PbZnNCl (#156), ε_biax = -3% in the (0001) plane; rev-vdW-DF2; CBM effective mass 0.29 m₀
molybdenum tungsten sulfide (Mo3WS8) (#44), [100] axis strained uniaxially by +0.5%; DFT (LDA) (remark: doubtful); CBM effective mass 0.54 m₀
sodium scandium hafnium oxide (NaScHf2O6) (#121); optB88-vdW (remark: doubtful); CBM effective mass 5.08 m₀
Ge2TeSe, sheet, uniaxial Δa/a_0 = +2%, with a the shortest lattice vector; DFT (LDA); CBM effective mass 0.12 m₀